First-principles data

Calculations on GePb2Si2C4Sn (P1) (uniaxially strained by +0.5% along [001]) with HSE06 yield a maximum distance from Sn to its first-shell neighbors of 2.263 Å and a mean transverse normal strain of -0.101 %.
With PBEsol, we obtain for SnGeSTe (Pm) (biaxial ε∥ = +1%, (100) plane) a maximum distance from Sn to its first-shell neighbors of 3.262 Å and a perpendicular strain ε⊥ along the (100) normal of -0.772 %.
Calculations on α-SnS with r2SCAN yield a maximum distance from Sn to its first-shell neighbors of 2.641 Å.
Calculations on Au3Sn6BiSb2 (C2/m) (uniaxially strained by +1.5% along [001]) with r2SCAN yield a maximum distance from Sn to its first-shell neighbors of 3.146 Å.
Calculations on NaSnBr3 (Cmc21) (+1% biaxial strain in the (010) plane) with r2SCAN+rVV10 yield a maximum distance from Sn to its first-shell neighbors of 3.283 Å and a perpendicular strain ε⊥ along the (010) normal of -0.923 %.
Calculations on SnGe (Pmna) (+1% uniaxial strain along [010]) with r2SCAN yield a maximum distance from Sn to its first-shell neighbors of 2.835 Å and a mean transverse normal strain of -0.233 %.
Calculations on Ag2HgSnS3Se (Cm) (-2% uniaxial strain along [010]) with r2SCAN yield a maximum distance from Sn to its first-shell neighbors of 2.554 Å and a mean transverse normal strain of 0.671 %.
Calculations on In2SnTeO8 (Cmmm) (under 4 GPa pressure) with HSE06 yield a maximum distance from Sn to its first-shell neighbors of 2.132 Å and a relative volume variation of -2.168 %.